We ran SevenNet-l3i5 (machine-learned potential) on rhombohedral YIn3Ir4O14 (R-3m, no. 166) and found that its transverse elastic wave velocity in the polycrystal is 2.956 km/s and its elastic Debye temperature θD is 431.5 K.
When the neutral oxygen vacancy (6-fold site) in a sheet of H2Cd2O3 (28-atom cell) is calculated with r2SCAN meta-GGA, the electron affinity χ is 1.50 eV.
We ran HISS on the (100) surface of CdHgS2 (P-4m2) (14.5 Å film) and found that its ionization potential (IP) is 6.61 eV.
When the (100) face of orthorhombic bismuth(III) phosphate (BiPO4) (Cmcm, no. 63) (3.5 Å film) is calculated with r2SCAN meta-GGA, the ionization potential (IP) is 7.55 eV.
We ran PET-OMat-S (machine-learned potential) on PdNi2Sn4 (C2/m) and found that its softest optical mode frequency at q = 0 (negative if unstable) is 70.48 cm^-1.
When the neutral niobium vacancy (site 4 of 4) in cubic TiNb15 (Pm-3m, no. 221) (32-atom cell, Nb-rich) is calculated with PET-MAD-S 1.6 (machine-learned potential), the formation energy is 2.59 eV.
When orthorhombic Li2Tl (Cmcm, no. 63) is calculated with r2SCAN-L, the DOS within ~0.4 eV of EF is 0.296 states/eV per atom.
When the (110) face of monoclinic InTaO3 (C2/m, no. 12) (12.5 Å film) is calculated with r2SCAN meta-GGA, the calculated minimum direct energy gap is 2.328 eV.
We ran r2SCAN meta-GGA on monoclinic Ga3AlN4 (Cm, no. 8) and found that its a-axis lattice constant is 11.66 angstrom, its cell length b is 3.167 angstrom, its cell length c is 5.483 angstrom, its calculated density is 5.429 g/cc, its mean nearest-neighbour distance is 1.919 angstrom and its angle β between the conventional lattice vectors a and c is 118.0 deg.
We ran rVV10 on monoclinic SnHfNb2S8 (P2/m, no. 10) and found that its DOS within ~0.4 eV of EF is 0.446 states/eV per atom.
We ran DFT-LDA on a cadmium substitutional on indium in monoclinic In2MnZr2S6 (C2/m, no. 12) (1 in 6) (remark: not the ground state; doubtful: it includes the strain energy of another functional's geometry) and found that its substitution energy E_sub is 0.63 eV.
We ran r2SCAN meta-GGA on a neutral In vacancy in Au5InGe (P4/mmm) (28-atom cell, from the pure elements) and found that its formation energy is 0.97 eV.
We ran r2SCAN meta-GGA on neutral antisite silver on the indium sublattice (next to 9 Ag and 3 In) in triclinic Ag5In4 (P-1, no. 2) (36-atom cell) and found that its average outward displacement of the defect's nearest neighbors is -0.067 angstrom and its maximum host-atom displacement Δr_max is 0.310 angstrom.
We ran HSE06 hybrid DFT on the (001) face of monoclinic Na2Li2HfO4 (C2/m, no. 12) (12.2 Å film) and found that its calculated minimum direct energy gap is 4.274 eV.
We ran r2SCAN+SOC on a zirconium substitutional on hafnium in tetragonal ScHfP2 (I4_1/amd, no. 141) (1 in 8) and found that its DOS within ~0.4 eV of EF is 0.311 states/eV per atom.
We ran r2SCAN+rVV10 on the neutral vanadium vacancy (site 1 of 3) in monoclinic TiV3O8 (Pm, no. 6) (24-atom cell) and found that its total spin moment ms of the cell is 1 μ_B and its largest single-site spin moment (m_max) is 0.385 μ_B.